First-principles data

crystal; space group; case; method; remark; result
Al2SiTe; I-42d; Al vacancy; HSE06; -; "(+/-) level relative to the valence band maximum 0.54 eV; (+/-) level's depth below the conduction band minimum 1.04 eV; (-/2-) level relative to the valence band maximum 1.32 eV; (-/2-) level's depth below the conduction band minimum 0.27 eV"
Hf₂ON₂; I4/mmm; samarium substituting for hafnium; r2SCAN with HSE06 band edges; "further charges may be stable; 4f levels left out"; "(0/-) level relative to the valence band maximum 0.10 eV; (0/-) level's depth below the conduction band minimum 2.93 eV"
ZrCuSiAs-type ZnLaAsO; -; nitrogen substituting for oxygen; r2SCAN with HSE06 band edges; -; "(0/-) level relative to the valence band maximum 0.01 eV; (0/-) level's depth below the conduction band minimum 1.29 eV"
TiZr₃O₈; I-42m; aluminum substituting for titanium; DD-RSH-CAM; -; "(+/-) level relative to the valence band maximum 1.67 eV; (+/-) level's depth below the conduction band minimum 4.46 eV"
α-aluminum orthoarsenate; -; silicon substituting for arsenic; HSE06; further charges may be stable; "(0/-) level relative to the valence band maximum 1.80 eV; (0/-) level's depth below the conduction band minimum 4.48 eV"
Mo₂RuSe₄; P-1; chlorine substituting for selenium, Wyckoff position 2i (0.28, 0.79, 0.78); HSE06; -; "(+/0) level relative to the valence band maximum 0.88 eV; (+/0) level's depth below the conduction band minimum 0.03 eV"
CaBa₃Si₂; Ibam; native calcium interstitial; HSE06; further charges may be stable; "(2+/+) level relative to the valence band maximum 0.34 eV; (2+/+) level's depth below the conduction band minimum 0.00 eV; (+/0) level relative to the valence band maximum 0.34 eV; (+/0) level's depth below the conduction band minimum 0.00 eV"
α-neodymium metaborate; -; germanium substituting for boron, 8f site, fractional coordinates 0.23, 0.43, 0.08; r2SCAN with HSE06 band edges; "further charges may be stable; 4f levels left out"; "(+/-) level relative to the valence band maximum 3.46 eV; (+/-) level's depth below the conduction band minimum 3.92 eV"
BaHfSi3O9; P-6c2; F on O's site, site 12l at 0.09 0.41 0.12; HSE06; -; "(+/-) level relative to the valence band maximum 5.24 eV; (+/-) level's depth below the conduction band minimum 1.23 eV"
Al₂Ca₃As₄; C2/c; native arsenic interstitial; HSE06; -; "(+/0) level relative to the valence band maximum 0.33 eV; (+/0) level's depth below the conduction band minimum 1.40 eV; (0/-) level relative to the valence band maximum 0.43 eV; (0/-) level's depth below the conduction band minimum 1.30 eV"
K2UO4; I4/mmm; interstitial O; r2SCAN with HSE06 band edges; further charges may be stable; "(0/2-) level relative to the valence band maximum 2.97 eV; (0/2-) level's depth below the conduction band minimum 0.95 eV"
HfSrSi₃O₉; P-6c2; oxygen monovacancy, 6k site at (0.42, 0.29, 0.25); r2SCAN with HSE06 band edges; further charges may be stable; "(2+/0) level relative to the valence band maximum 2.59 eV; (2+/0) level's depth below the conduction band minimum 3.95 eV"
diamond cubic elemental silicon; Fd-3m; chlorine on a lattice site; r2SCAN with HSE06 band edges; -; "(2+/+) level relative to the valence band maximum 0.21 eV; (2+/+) level's depth below the conduction band minimum 0.93 eV; (+/0) level relative to the valence band maximum 0.77 eV; (+/0) level's depth below the conduction band minimum 0.37 eV"
IGZO (ZnInGaO₄); R3m; gold substituting for indium; HSE06; -; "(2+/+) level relative to the valence band maximum 1.18 eV; (2+/+) level's depth below the conduction band minimum 1.85 eV; (+/0) level relative to the valence band maximum 1.48 eV; (+/0) level's depth below the conduction band minimum 1.54 eV; (0/-) level relative to the valence band maximum 2.75 eV; (0/-) level's depth below the conduction band minimum 0.28 eV"
potassium hexafluoroarsenate(V) (KAsF₆); R-3m; silicon substituting for arsenic; HSE06; further charges may be stable; "(0/-) level relative to the valence band maximum 2.15 eV; (0/-) level's depth below the conduction band minimum 5.81 eV"
Ba₃V₂O₁₈P₄; P-1; fluorine substituting for oxygen, Wyckoff position 2i (0.27, 0.69, 0.98); r2SCAN with HSE06 band edges; further charges may be stable; "(+/0) level relative to the valence band maximum 2.22 eV; (+/0) level's depth below the conduction band minimum 1.00 eV"
CZSiS (Cu₂ZnSiS₄); Pc; silicon antisite on the zinc site; r2SCAN with HSE06 band edges; further charges may be stable; "(2+/0) level relative to the valence band maximum 1.26 eV; (2+/0) level's depth below the conduction band minimum 1.79 eV; (0/2-) level relative to the valence band maximum 2.51 eV; (0/2-) level's depth below the conduction band minimum 0.54 eV; (2-/3-) level relative to the valence band maximum 2.76 eV; (2-/3-) level's depth below the conduction band minimum 0.29 eV"
scheelite-type zirconium(IV) silicate; -; silicon antisite on the zirconium site; DD-RSH-CAM; -; "(3+/2+) level relative to the valence band maximum 1.54 eV; (3+/2+) level's depth below the conduction band minimum 5.77 eV; (2+/0) level relative to the valence band maximum 2.66 eV; (2+/0) level's depth below the conduction band minimum 4.65 eV; (0/-) level relative to the valence band maximum 5.02 eV; (0/-) level's depth below the conduction band minimum 2.28 eV"
alpha-gallium mononitride; -; cadmium-phosphorus pair (Cd_Ga–P_N); r2SCAN; "Cd_Ga–P_N(+5) can rearrange into a lower defect; Cd_Ga–P_N(+5) may not be converged; Cd_Ga–P_N(+4) can rearrange into a lower defect; Cd_Ga–P_N(+4) may not be converged; Cd_Ga–P_N can rearrange into a lower defect"; (5+/4+) level relative to the valence band maximum -0.05 eV
wurtzite indium monoarsenide; -; selenium substituting for arsenic; r2SCAN+rVV10 with HSE06 band edges; -; "(+/0) level relative to the valence band maximum 0.46 eV; (+/0) level's depth below the conduction band minimum 0.00 eV"
kesterite SnBeCu₂Se₄; -; beryllium antisite on the copper site, 2c lattice site at (0, 0.5, 0.25) in reduced coordinates; r2SCAN with HSE06 band edges; -; "(+/0) level relative to the valence band maximum 1.19 eV; (+/0) level's depth below the conduction band minimum 0.01 eV"
Ba2YTaO6; I4/m; Ba on Y's site; DD-RSH-CAM; -; "(+/0) level relative to the valence band maximum 1.20 eV; (+/0) level's depth below the conduction band minimum 5.12 eV; (0/-) level relative to the valence band maximum 1.79 eV; (0/-) level's depth below the conduction band minimum 4.53 eV"
Tb₃ONSe₂; C2/m; carbon substituting for nitrogen; HSE06; 4f levels left out; "(3+/2+) level relative to the valence band maximum 0.53 eV; (3+/2+) level's depth below the conduction band minimum 2.41 eV; (2+/+) level relative to the valence band maximum 0.56 eV; (2+/+) level's depth below the conduction band minimum 2.38 eV; (+/0) level relative to the valence band maximum 0.86 eV; (+/0) level's depth below the conduction band minimum 2.07 eV"
scandium(III) iodide (ScI₃); R-3; native scandium interstitial; HSE06; further charges may be stable; "(3+/2+) level relative to the valence band maximum 1.33 eV; (3+/2+) level's depth below the conduction band minimum 1.72 eV; (2+/+) level relative to the valence band maximum 2.35 eV; (2+/+) level's depth below the conduction band minimum 0.69 eV; (+/0) level relative to the valence band maximum 2.61 eV; (+/0) level's depth below the conduction band minimum 0.44 eV"